Calculated properties

crystal	system	theory	remark	qB(reacting Ru, TS) from Bader charge analysis [e]	qB(reacting Hf, TS) from Bader charge analysis [e]	qB(reacting Cl, TS) from Bader charge analysis [e]
clean (0001) surface of ruthenium	reaction HfCl4 → HfCl3* + Cl* at a full inhibitor layer of C6H6 (bound by C6H6 → C6H6*; 2.5 per nm²), 1.57 nm² supercell	r2SCAN+rVV10	the inhibitors move aside, over an unknown barrier	0.09	2.32	-0.59